crystal & case & method & remark & result \\
\hline
pristine Ru(10-10) & reaction MoCl5 → MoCl4* + Cl* at a full inhibitor layer of (dimethylamino)trimethylsilane (bound by SiMe3(NMe2) → SiC5H14N* + ½ H2; 2.2 per nm²), less one molecule per cell,, 0.92 nm² supercell & rev-vdW-DF2//r2SCAN+rVV10 & not checked against measurements; its electronic state is in doubt; r2SCAN+rVV10's magnetism here may be an artefact & transition-state energy relative to the separated reactants -5.53 eV; activation barrier from the adsorbed state 0.47 eV; inhibitor-induced shift in transition-state energy (inhibited minus uninhibited surface, each at its best site) 1.21 eV; ΔE_rxn (separated reactants → adsorbed products) -6.13 eV \\
a-HfO2 with an OH site density of 6.7 sites/nm² & reaction Hf(NMe2)4 → HfC8H24N4(H)* (in which the surface's O-H bond parts, with what it took from the surface in brackets; Hf(NMe2)4 = tetrakis(dimethylamido)hafnium) at a full inhibitor layer of pinacolborane (bound by HBpin + H* → BC6H12O2* + H2; 3.3 per nm²), 1.19 nm² supercell & ωB97M-V//r2SCAN+rVV10 & not checked against measurements; a higher saddle may lie on the way; one patch of a glass that a learned potential made & transition-state energy relative to the separated reactants 2.05 eV; activation barrier from the adsorbed state 2.82 eV \\
clean TiN(100) & reaction [C11H19O2]* + Ru(EtCp)2 → EtCp* + [C11H19O2]Ru(EtCp)* (Ru(EtCp)2 = bis(ethylcyclopentadienyl)ruthenium) at a full inhibitor layer of 2,2,6,6-tetramethyl-3,5-heptanedione (enol) (bound by Hthd → C11H19O2* + ½ H2; 1.7 per nm²), cell footprint 1.78 nm², gas pressure set to 10 Pa & transition-state theory on r2SCAN+rVV10 & not checked against measurements; from a constrained structure, not a true saddle; its electronic state is in doubt; with estimated vibrations & Arrhenius activation energy of the surface reaction starting from the adsorbed state at 250 °C 6.17 eV; log10 A (s⁻¹), reaction from the adsorbed state, 250 °C 13.5; base-10 logarithm of the unimolecular rate constant from the adsorbed state in s⁻¹ at 250 °C -46.0; log10 γ (γ = reaction probability per collision) at 250 °C -58.4 \\
amorphous Al2O3 with 7.2 OH per nm² & reaction O-[C4H11Si]* + MoO2Cl2 → O-MoOCl2(O[C4H11Si])* at a full inhibitor layer of butylsilane (bound by SiH3(nBu) + H* → SiC4H11* + H2; 2.7 per nm²), 1.11 nm² cell & r2SCAN+rVV10 & not checked against measurements; one patch of a glass that a learned potential made; the slab has a lower form & ΔE_rxn (separated reactants → adsorbed products) -1.04 eV \\
pristine Cu(111) & reaction HfCl4 → HfCl3* + Cl* at a full inhibitor layer of phenol (bound by phenol → C6H5O* + ½ H2; 4.7 per nm²), less one molecule per cell,, 1.48 nm² supercell & optB88-vdW//r2SCAN+rVV10 & not checked against measurements; from a constrained structure, not a true saddle; the inhibitors move aside, over an unknown barrier & transition-state energy relative to the separated reactants 0.02 eV; activation barrier from the adsorbed state 0.67 eV; inhibitor-induced shift in transition-state energy (inhibited minus uninhibited surface, each at its best site) 0.72 eV \\
amorphous Si3N4 with 4.3×10¹⁴ cm⁻² NH2 and 4.3×10¹⁴ cm⁻² NH & reaction N-H* + Mn(iPr-amd)2 → N-Mn(iPr-amd)* + HiPr-amd (Mn(iPr-amd)2 = bis(N,N'-diisopropylacetamidinato)manganese), 2.33 nm² supercell & r2SCAN+rVV10 & not checked against measurements; its edge-sharing tetrahedra may be unusually reactive; one patch of a glass that a learned potential made; the slab has a lower form & ΔE_rxn (separated reactants → adsorbed products) -1.33 eV; overall energy change of reaction from isolated reactants to isolated products -0.03 eV; annealed-surface reaction energy, separated reactants to separated products -0.14 eV; energy cost of desorbing the volatile by-product 1.30 eV \\
W(110) surface covered by half a monolayer of oxygen on triply coordinated sites in a (2×1) pattern & reaction [C6H5N]H* + Ru(EtCp)2 → [C6H5N]Ru(EtCp)* + EtCpH (Ru(EtCp)2 = bis(ethylcyclopentadienyl)ruthenium) at a full inhibitor layer of aniline (bound by aniline → C6H6N* + ½ H2; 3.5 per nm²), cell footprint 1.70 nm², gas pressure set to 10 Pa & transition-state theory on r2SCAN+rVV10 & not checked against measurements; from a constrained structure, not a true saddle; with estimated vibrations & log10 A (s⁻¹), reaction from the adsorbed state, 250 °C 13.5; base-10 logarithm of the unimolecular rate constant from the adsorbed state in s⁻¹ at 250 °C -40.2 \\
Mo(110) surface covered by half a monolayer of oxygen on triply coordinated sites in a (2×1) pattern & reaction Ru(tmm)(CO)3 → C7H5O3Ru* + H* (by C-H scission, on the surface's metal atoms; Ru(tmm)(CO)3 = tricarbonyl(trimethylenemethane)ruthenium), 1.12 nm² supercell & rev-vdW-DF2//r2SCAN+rVV10 & r2SCAN+rVV10 missed its lab check on barriers; a lower, reacted state exists; the saddle may be that of another motion & activation barrier from the adsorbed state 0.92 eV \\
pristine Co(0001) & reaction CoCp(CO)2 → Co(CO)2* + C5H5* (CoCp(CO)2 = dicarbonyl(cyclopentadienyl)cobalt) at a full inhibitor layer of butanethiol (bound by BuSH → C4H9S* + ½ H2; 6.1 per nm²), cell footprint 1.47 nm², gas pressure set to 10 Pa & transition-state theory on rev-vdW-DF2//r2SCAN+rVV10 & not checked against measurements; from a constrained structure, not a true saddle; the inhibitors move aside, over an unknown barrier; the top may be a constrained point on the way into the layer; with estimated vibrations & Arrhenius activation energy of the surface reaction starting from the adsorbed state at 250 °C 4.17 eV; base-10 logarithm of the unimolecular rate constant from the adsorbed state in s⁻¹ at 250 °C -28.1; log10 γ (γ = reaction probability per collision) at 250 °C -43.5 \\
pristine Rh(111) & reaction Ru(EtCp)2 → Ru(EtCp)* + EtCp* (Ru(EtCp)2 = bis(ethylcyclopentadienyl)ruthenium), cell footprint 0.99 nm², gas pressure set to 10 Pa & transition-state theory on r2SCAN+rVV10 & this method missed its lab check on sticking probabilities; a higher saddle may lie on the way; crowded by its periodic images; r2SCAN+rVV10's magnetism here may be an artefact & log10 of the rate constant of the reverse reaction in s⁻¹ at 250 °C 3.9; log10 γ (γ = reaction probability per collision) at 250 °C 0.0 \\
methylated amorphous SiO2 (a model of SiOCH), with 2.8 Si-CH3 and 1.4 OH per nm², carrying the product of O-H* + Mo(PhEt)2 → O-Mo(PhEt)(PhEt·H)* & reaction Mo(PhEt)(PhEt·H)* + H2 → Mo(PhEt·H)(H2)* + PhEt (with the co-reactant's H-H bond parted), 1.45 nm² supercell & optB88-vdW//r2SCAN+rVV10 & not checked against measurements; one patch of a glass that a learned potential made; the precursor's own reaction is doubtful; the slab may have a lower form & ΔE_rxn (separated reactants → adsorbed products) -0.10 eV; overall energy change of reaction from isolated reactants to isolated products 0.64 eV; energy cost of desorbing the volatile by-product 0.74 eV \\
pristine Pt(111) & reaction C4H9S* → C4H9* + S* at a full inhibitor layer of butanethiol (bound by BuSH → C4H9S* + ½ H2; 5.4 per nm²), 1.67 nm² supercell & optB88-vdW//r2SCAN+rVV10 & r2SCAN+rVV10 missed its lab check on layers' densities and losses; the products may lie far above their lowest places; the reference surface relaxed to a lower form & energy of reaction to the adsorbed products 0.09 eV \\
hydrogen-terminated silicon (110) surface with one H atom on each topmost Si & reaction Si-H* + MoOCl4 → Si-MoOCl3* + HCl, cell footprint 1.25 nm², gas pressure set to 10 Pa & transition-state theory on HSE06-D3(BJ)//r2SCAN+rVV10 & r2SCAN+rVV10 missed its lab check on sticking probabilities; a lower path may exist; a spin crossing wasn't calculated; an electron probably moves on adsorption; its electronic state is in doubt & log10(r_net / s⁻¹) per site at 150 °C, competing reactions neglected -2.5; log10(r_net / s⁻¹) per site at 250 °C, competing reactions neglected -1.5; log10(r_net / s⁻¹) per site at 350 °C, competing reactions neglected -0.8; log10(r_net / s⁻¹) per site at 450 °C, competing reactions neglected -0.2 \\
Si0.5Ge0.5(100)-(2×1), with one H on each dimer atom & reaction Si-H* + Hf(NEtMe)4 → Si-Hf(NEtMe)3* + HNEtMe (Hf(NEtMe)4 = tetrakis(ethylmethylamido)hafnium), 1.22 nm² cell, gas at 10 Pa & transition-state theory on r2SCAN+rVV10 & this method missed its lab check on sticking probabilities; crowded by its periodic images; one random arrangement of the alloy; with estimated vibrations & log10(r_net / s⁻¹) per site at 150 °C, competing reactions neglected -1.4; log10(r_net / s⁻¹) per site at 250 °C, competing reactions neglected -2.0; log10(r_net / s⁻¹) per site at 350 °C, competing reactions neglected -2.4; log10(r_net / s⁻¹) per site at 450 °C, competing reactions neglected -2.6 \\
monoclinic ZrO2(-111), hydroxylated (4.5 bridging OH per nm²) & tricarbonyl(cycloheptatriene)molybdenum adsorbed, 1.33 nm² supercell & ωB97M-V//r2SCAN+rVV10 & not checked against measurements; a lower, reacted state exists; includes a rearrangement of the surface & ΔE_ads for the molecularly adsorbed state (negative = stable) -1.17 eV \\
wurtzite CoO(0001) with 5.7 bridging OH per nm² (a model of cobalt's native oxide) & reaction O-H* + RuCpEt(CO)2 → O-Ru(C5H5)(CO)2* + C2H6 (RuCpEt(CO)2 = dicarbonyl(cyclopentadienyl)(ethyl)ruthenium), 1.40 nm² cell & optB88-vdW//r2SCAN+rVV10 & r2SCAN+rVV10 missed its lab check on barriers; this method nearly closes the oxide's gap & activation barrier from the adsorbed state 1.58 eV; transition-state energy relative to the separated reactants 0.78 eV \\